When the (110) surface of MnFeCoNi [Pmm2] (4.0 Å film) is calculated with PET-OMat-S (machine-learned potential), the surface energy γ is 2.09 J/m2.

We ran PW91 on the (110) surface of IrRhZnGe [F-43m] (8.6 Å film) (remark: doubtful: it includes the strain energy of another functional's geometry) and found that its surface energy γ is 1.09 J/m2.

When the (11$\bar{2}$0) facet of Pb$_2$SSe [R$\bar{3}$m, #166] (6.5 Å slab) is calculated with LAK (remark: doubtful: it includes the strain energy of another functional's geometry), the surface energy γ is 0.60 J/m2.

When the (110) facet of MnCoPd$_2$ [Pmmm, #47] (8.9 Å slab) is calculated with revPBE (remark: doubtful: it includes the strain energy of another functional's geometry), the surface energy γ is 1.26 J/m2.